First-principles data

1. RbCdIrCl6 in P312, (11-20) surface, 9.8 Å film: MACE-MPA-0+D3(BJ) (machine-learned potential) specific surface energy 0.43 J m-2